Computed values

Ra2ScNbO6 (space group Fm-3m) | DFT (r2SCAN) | ΔE(VB1–VB2) 0.00 eV
Mg3Mn2Si4O14 (space group C2/c) | r2SCAN+U shifted to the HSE06 gap | E_onset (direct absorption, α = 1/μm) 4.09 eV | theoretical offset of the absorption onset above the band gap 0.15 eV | E_onset (direct absorption, α = 10/μm) 5.13 eV | absorption coefficient at 589 nm from direct transitions 0.00 per μm | ideal solar cell efficiency η (thickness L = 0.5 μm, direct absorption) 0.0 %
tetragonal cerium iron germanide (CeFe₂Ge₂) (space group No. 139) | DFT (r2SCAN) | Ce 5d projected DOS at the Fermi level (states/eV per Ce atom) 0.28 | Ce 4f projected DOS at the Fermi level (states/eV per Ce atom) 0.72 | Fe 3d projected DOS at the Fermi level (states/eV per Fe atom) 0.36 | Ge 4s projected DOS at the Fermi level (states/eV per Ge atom) 0.004 | Ge 4p projected DOS at the Fermi level (states/eV per Ge atom) 0.088
trigonal Mg₂Pd₃In intermetallic (space group No. 164) | DFT (r2SCAN) | imaginary part of the interband dielectric function at 3 eV 6.0 | imaginary part of the interband dielectric function at 5 eV 5.1
monoclinic magnesium rhodium fluoride (MgRhF₅) (space group No. 15) | r2SCAN shifted to the HSE06 gap | refractive index nearly perpendicular to (100) at a wavelength of 589 nm 1.56 | refractive index at 589 nm for light polarized along b 1.62 | principal index of refraction at λ = 589 nm with vibration direction 4° from c 1.75
rhombohedral indium tin bromide (InSnBr₃) (space group No. 148) | r2SCAN+rVV10 | electron effective mass for density of states calculations 3.1 m_0 | effective conduction band density of states (300 K) 1.4e+20 cm^-3 | splitting between the lowest and second-lowest conduction bands 0.08 eV | hole effective mass mp* 3.1 m_0 | density-of-states mass md* for holes 3.3 m_0 | valence-band effective DOS at 300 K 1.5e+20 cm^-3
AlB (space group R3m) | DFT (r2SCAN) | Al 3p projected DOS at the Fermi level (states/eV per Al atom) 0.16 | B 2p projected DOS at the Fermi level (states/eV per B atom) 0.094
tetragonal rubidium praseodymium telluride (RbPrTe₄) (space group No. 125) | r2SCAN+rVV10 shifted to the HSE06 gap | refractive index extrapolated to infinite wavelength 2.93 | electronic dielectric constant 8.60 | 589 nm refractive index 4.09 | Δn(λ → ∞) 0.775 | birefringence at 589 nm 1.867 | E_onset (direct absorption, α = 1/μm) 1.88 eV
monoclinic yttrium palladium selenide (Y₆PdSe₅) (space group No. 12) | DFT (r2SCAN) | imaginary part of the interband dielectric function at 0.5 eV 46 | imaginary part of the interband dielectric function at 0.75 eV 37 | imaginary part of the interband dielectric function at 1 eV 32 | imaginary part of the interband dielectric function at 1.25 eV 22 | imaginary part of the interband dielectric function at 1.5 eV 16 | imaginary part of the interband dielectric function at 2 eV 6.6
tetragonal Zr₅NbZn₄ intermetallic (space group No. 123) | DFT (r2SCAN) | CIE 1976 lightness 78 | a* -1 | yellowness (b*) -1 | C* 1
tetragonal calcium platinum gallium silicide (Ca₂Pt₄GaSi₃) (space group No. 115) | DFT (r2SCAN) | density of states at the Fermi level 0.46 per eV per atom
trigonal thallium manganese neptunium chloride (TlMnNpCl₆) (space group No. 163), 237Np Mössbauer spectroscopy | DFT (r2SCAN) | neptunium isomer shift referenced to NpAl₂ 29 mm/s